Simulation summary

1. ZnO, (11-20) surface, 8.2 Å thick: DFT-LDA computed band gap Eg 1.28 eV [experimental value: bulk ZnO (P63mc): band gap = 3.2 eV (300 K)]
2. ordered In₀.₅Ga₀.₂₅Al₀.₂₅Sb in R3m, neutral indium antisite on the antimony site (next to 1 Ga and 3 In), 32-atom supercell, referenced to the pure elements: MACE-MPA-0 (machine-learned potential) defect formation enthalpy ΔHf 0.96 eV